2H-AlN, Ca–Zr defect pair (CaAl–ZrAl), charge +1, spin 1/2, about C1 symmetry, nucleus: N with 4 Al at 1.85 to 1.91 Å, 2.78 Å from the atom with the most spin by PBEsol on HSE06 geometries -> isotropic part of the nitrogen-14 hyperfine tensor 1.72 MHz, dipolar hyperfine coupling T of ¹⁴N (A∥ = A_iso + 2T) 3.24 MHz, e²Qq/h (¹⁴N) 0.08 MHz, atomic spin population (Voronoi partitioning) 0.060 electrons
h-BN in P63/mmc, Mg on B's site next to N on B's site, at the measured lattice, charge +2, spin 1/2, about C1 symmetry, nucleus: N with 2 B at 1.43 Å and 1 Mg at 1.97 Å, with the most spin by PBEsol on HSE06 geometries -> isotropic part of the nitrogen-14 hyperfine tensor 25.9 MHz, dipolar hyperfine coupling T of ¹⁴N (A∥ = A_iso + 2T) 25.2 MHz, e²Qq/h (¹⁴N) 2.86 MHz, atomic spin population (Voronoi partitioning) 0.499 electrons
wurtzite GaN, Li–Mn defect pair (LiGa–MnGa), charge +1, spin 1/2, about Cs symmetry, nucleus: N with 3 Ga at 1.94 Å, 5.13 Å from the atom with the most spin by r2SCAN on HSE06 geometries (remark: the ground state is unsure; may not be the lowest state of this charge; may be spin-contaminated; in a test radical the isotropic part was over 25% off the all-electron value) -> isotropic part of the nitrogen-14 hyperfine tensor -49.5 MHz, dipolar hyperfine coupling T of ¹⁴N (A∥ = A_iso + 2T) -33.6 MHz
beta-Si3N4 in P63/m, hexagonal, Hf–O defect pair (Hf_Si–O_i), charge -1, spin 1/2, about C1 symmetry, nucleus: N with 2 Si at 1.70 to 1.78 Å and 1 Hf at 2.08 Å, 2.06 Å from the atom with the most spin by r2SCAN on HSE06 geometries (remark: this charge is never the stable one; in a test radical the isotropic part was over 25% off the all-electron value) -> isotropic part of the nitrogen-14 hyperfine tensor 27.8 MHz, dipolar hyperfine coupling T of ¹⁴N (A∥ = A_iso + 2T) 26.2 MHz